Calculated properties

Formula & System & Functional & Remark & As 3d5/2 core-level binding energy (CLBE, from the surface's pre-adsorption vacuum level, aligned to one measured peak) [eV] \\
\hline
bare In0.5Ga0.5As(110) surface & surface As atom (bonded to 2 Ga and In, and to Mo of the adsorbate; 0.4 Å below the adsorbate-free surface's top heavy atom) beside intact adsorbed MoO2Cl2, surface coverage 0.69 nm⁻² & PBEsol ΔSCF on r2SCAN+rVV10 geometries & its lab check passed, but had no case like this; the alloy is an ordered stand-in; its calibration, in a metal, may not carry over & 45.92 \\